First-principles data

DFT-r2SCAN run on BaInO2Cl (space group P63/mmc) finished: magnetic moment per atom = 0.00 Bohr magnetons per atom
r2SCAN+U run on Na3Cu3Mn2O10 (space group Cm) finished: magnetic moment per atom = 0.00 Bohr magnetons per atom
DFT-HSE06 run on BaSeO3 (space group P21/m) finished: magnetic moment per atom = 0.00 Bohr magnetons per atom
r2SCAN+rVV10 run on MnGeP2 (space group I-42d) finished: magnetic moment per atom = 0.00 Bohr magnetons per atom
DFT-r2SCAN run on Sr3P2 (space group Pnma) finished: magnetic moment per atom = 0.00 Bohr magnetons per atom
DFT-r2SCAN run on MgTiNi2 (space group Fm-3m) finished: magnetic moment per atom = 0.00 Bohr magnetons per atom
DFT-r2SCAN run on MgNiF6 (space group R-3) finished: magnetic moment per atom = 0.00 Bohr magnetons per atom
r2SCAN+rVV10 run on BePdF6 (space group P4/n) finished: magnetic moment per atom = 0.00 Bohr magnetons per atom
PBE+U run on CuCrF6 (space group P2/c) finished: magnetic moment per atom = 0.00 Bohr magnetons per atom
DFT-r2SCAN run on Na3Sn2NbN4 (space group P63/mmc) finished: magnetic moment per atom = 0.00 Bohr magnetons per atom
DFT-PBE run on IrSiSb (space group P213) finished: magnetic moment per atom = 0.00 Bohr magnetons per atom
r2SCAN+rVV10 run on CsTe4 (space group P21/c) finished: magnetic moment per atom = 0.00 Bohr magnetons per atom
r2SCAN+rVV10 run on BeAl2S4 (space group Fd-3m) finished: magnetic moment per atom = 0.00 Bohr magnetons per atom
DFT-PBE run on CsHg (space group P-1) finished: magnetic moment per atom = 0.00 Bohr magnetons per atom
DFT-PBE run on SrCuAs (space group P63/mmc) finished: magnetic moment per atom = 0.00 Bohr magnetons per atom
DFT-r2SCAN run on D022 TaAl3 (space group I4/mmm) finished: magnetic moment per atom = 0.00 Bohr magnetons per atom
DFT-r2SCAN run on LiYMn2S4 (space group P2/m) finished: magnetic moment per atom = 0.00 Bohr magnetons per atom
r2SCAN+U run on WMoO6 (space group P21/c) finished: magnetic moment per atom = 0.00 Bohr magnetons per atom
r2SCAN+rVV10 run on α-PbF2 (space group Pnma) finished: magnetic moment per atom = 0.00 Bohr magnetons per atom
DFT-PBE run on Mn2B (space group I4/mcm) finished: magnetic moment per atom = 0.00 Bohr magnetons per atom
DFT-r2SCAN run on LiAc2TaO6 (space group P21/c) finished: magnetic moment per atom = 0.00 Bohr magnetons per atom
rev-vdW-DF2 run on Tl2PbTe2 (space group R-3m) finished: magnetic moment per atom = 0.00 Bohr magnetons per atom
DFT-r2SCAN run on ordered Sr0.5Ca0.5VO3 (space group Fm-3m) finished: magnetic moment per atom = 0.00 Bohr magnetons per atom
DFT-PBE run on LaAlGe (space group I41md) finished: magnetic moment per atom = 0.00 Bohr magnetons per atom